Calculated properties

We ran DFT (PBE) on AgCu₅I₆ (#6) and found that its calculated band gap is 1.06 eV. We ran r2SCAN meta-GGA on AgTl (P4/mmm) (remark: doubtful: it relaxed to a cell whose proportions differ from the given one's by over 8%) and found that its volume is 22.9 Å³ per atom. When rhombohedral graphite (carbon) (#166) (+1.5% (0001) biaxial strain, out-of-plane dimension fixed) is calculated with GFN1-xTB (tight binding), the energy relative to the unstrained cell is 17.26 meV/atom and the mean in-plane stress, positive in tension is 20.76 GPa. We ran r2SCAN meta-GGA on Sr₂CoSbO₆ (#12) and found that its net moment is 0.00 μB per atom. We ran DFT (PBEsol) on ScAlN₂ (#123) (remark: without LO-TO splitting) and found that its top optical phonon is 630 cm⁻¹. When Pb₃C₂Ge (#36) is calculated with DFT (PBEsol), the longest distance from C to its first shell of neighbours is 2.360 Å. When CaMg₂Bi₂ (#164) (ε_biax = -0.5% in the (0001) plane) is calculated with PBE+D3(BJ), the mean electron mass is 0.05 electron masses. When YSc2In2N5 (R3m) (R3m order with 12% unlike pairs) is calculated with PET-OMat-S (machine-learned potential), the volume is 12.8 Å³ per atom.